## CoZrAs (space group F-43m, No. 216), ε_biax = -1.2% in the (001) plane
hybrid DFT (HSE06) results
computed Eg: 1.87 eV